Simulation summary

| Compound | Space group | Theory | Result |
|---|---|---|---|
| Ga<sub>3</sub>AlN<sub>4</sub> | P-43m, cubic | r²SCAN | elastic constant C<sub>11</sub> 290 GPa; elastic constant C<sub>12</sub> 155 GPa; elastic constant C<sub>44</sub> 168 GPa |
| trigonal weberite Na<sub>2</sub>MnCrF<sub>7</sub> | - | r2SCAN+U | average spin moment per Mn atom including induced moments 5 μB |
| Rb<sub>2</sub>HgTcCl<sub>6</sub> | C2/m, monoclinic | HSE06 | calculated min. direct gap 2.49 eV |
| BaCa5Mg6 | Cmmm | r²SCAN | real relative permittivity (n² − k²) at 633 nm -5.2; ε″(633 nm) 10 |